Simulation summary

orthorhombic PdInSb in No. 64, point defect H$_\text{i}$ | DFT-r2SCAN | binding energy of a single interstitial H atom -0.71 eV | volume occupied by a single inserted H atom 6.7 Å^3 | net spin moment change of the simulation cell after inserting one hydrogen atom 0.00 μB
Mg3Nb4O12F2 in C2/c, (110) surface | DFT-r2SCAN | surface energy per unit area 1.0 J m-2
hexagonal Cs$_{3}$Gd$_{2}$I$_{9}$ in No. 194 | r2SCAN+rVV10 (remark: the magnetic order is undecided) | max. atomic moment 7.00 μB | μ_0M_s 0.00 T | FM stabilisation energy against the most favourable competing order -1 meV per magnetic atom
tetragonal LiLa$_{4}$Cu$_{3}$O$_{4}$Se$_{4}$ (102) in No. 111 | DFT-r2SCAN | surface energy per unit area 0.8 J m-2
tetragonal barium tritelluride (BaTe$_{3}$) in No. 113 | r2SCAN+rVV10 | net magnetization 0.0 Bohr magnetons per atom
tetragonal Sc$_{9}$Pt$_{10}$ in No. 87 | DFT-r2SCAN | volume per atom 18 A^3/atom
cubic K$_{2}$Sn$_{2}$O$_{3}$ (201) | DFT-r2SCAN | surface energy per unit area 0.6 J m-2
Sr2SF2 in P-3m1 | DFT-HSE06 | computed energy band gap 4.7 eV
rhombohedral sodium metaborate (NaBO$_{2}$) in No. 167 | DFT-r2SCAN | net magnetization 0.0 Bohr magnetons per atom
tetragonal iron palladium (FePd) in No. 129, (001) slab | DFT-r2SCAN | surface energy per unit area 1.5 J m-2
tetragonal Hf$_{11}$Nb$_{5}$N$_{16}$ in No. 107 | DFT-PBEsol | K$_{0}$ 292 GPa
trigonal Li$_{2}$CuN in No. 164 | DFT-HSE06 | computed energy band gap 0.5 eV
trigonal ScHf$_{2}$Tl$_{2}$N$_{2}$ in No. 164 | a learned potential, on slabs that it relaxed and DFT didn't | area-weighted surface energy of the Wulff shape (MLIP-relaxed slabs, no DFT relaxation) 1.20 J m-2 | area fraction of the dominant facet family in the Wulff shape (MLIP-relaxed slabs, no DFT relaxation) 66 % | flatness of the Wulff construction from slabs optimized with a machine-learned interatomic potential and not with DFT 1.29 | equilibrium crystal shape (ECS) elongation from MLFF-relaxed slabs without DFT relaxation 1 | equilibrium morphology sphericity (slabs optimised by ML potential, not by DFT) 0.85
tetragonal vanadium disilicide (VSi$_{2}$) in No. 139 | DFT-r2SCAN | ΔE$_{f}$ -0.4 eV/atom [measured: VSi2 (P6222): formation enthalpy = -122 kJ/mol (298 K, Knudsen effusion mass spectrometry)]
ThTaMoO6 in Pna21 | r2SCAN+U+rVV10 | volume per atom 13 A^3/atom
monoclinic Ca$_{5}$CuO$_{6}$ in No. 12 | r2SCAN+U+rVV10 | computed minimum direct band gap 1.66 eV